r2SCAN on HSE06 geometries run on anatase titania [I4₁/amd], nitrogen-for-oxygen substitution adjacent to a nitrogen-for-oxygen substitution, charge +1, spin 1/2, about Cs symmetry, nucleus: Ti with 4 O at 1.84 to 1.93 Å and 2 N at 1.90 to 2.23 Å, 2.23 Å from the atom with the most spin (remark: hardly checked against measurements for such a metal; this charge is never the stable one; the orbital term is left out, and may be large; in a test radical the isotropic part was over 25% off the all-electron value) finished: dipolar hyperfine constant T for ⁴⁷Ti (A∥ = a_iso + 2T) = 0.48 MHz